First-principles data

TaNb3P4 (Cm) was studied in PET-OMat-S (machine-learned potential), where its G_VRH equals 110.2 GPa, its Young's modulus (Voigt–Reuss–Hill average) equals 277.0 GPa and its Poisson's ratio ν_H in the Hill approximation equals 0.256.
trigonal Ti2VCN2 (P3m1) was studied in PBEsol, where its cell parameter a equals 2.960 Å, its c equals 7.231 Å, its density equals 5.649 g/cm3, its average nearest-neighbor distance ⟨d_NN⟩ equals 2.076 Å and its shortest interatomic contact equals 2.053 Å.
Within PBEsol, orthorhombic intermetallic Sr2Pt2Cd (Immm) is found to have a N(E) within ~0.2 eV of E_F of 0.441 states/eV per atom.
The (001) surface of cotunnite-type SrH2 (Pnma) (14.4 Å film) was studied in optB88-vdW, where its IP equals 4.63 eV.
The (110) face of cubic intermetallic RuTi (Pm-3m) (8.6 Å thick layer) was studied in PBEsol (remark: doubtful: it includes the strain energy of another functional's geometry), where its surface energy σ equals 2.83 J m-2.
YGa2AlN4 (Pm) was studied in PBEsol, where its mean nearest-neighbour (NN) distance of yttrium for a coordination number of 4 equals 2.174 Å.
The (11-20) face of trigonal InGa2P3 (indium gallium phosphide) (P3m1) (7.9 Å thick layer) was studied in PBEsol+D3, where its E_vac − E_CBM equals 4.13 eV.
The (11-20) face of rhombohedral NaCrSe2 (sodium chromium selenide) (R-3m) (7.4 Å thick layer) was studied in HSE06, where its net magnetic moment μ equals 0.75 μB per atom.
Within PBE, cubic Ti4Co4SbAs3 (P-43m) (remark: doubtful) is found to have an average high-frequency dielectric constant of 19.90 and a mean long-wavelength refractive index of 4.461.
Within PBE, a (110)-cut slab of Li (metallic lithium) (approximately 7 Å thick, with Ca on the outermost Li sites) is found to have a N(E) within ~0.2 eV of E_F of 1.560 states/eV per atom.
A neutral Mg vacancy (next to 3 In and 9 Mg) in Mg5In (P-62m) (36-atom cell) was studied in PBE, where its N(E) within ~0.4 eV of E_F equals 0.335 states/eV per atom.
Within PBEsol+D3(BJ), the (110) face of chalcopyrite silver gallium diselenide (6.4 Å thick layer) is found to have an E_vac − E_CBM of 4.21 eV.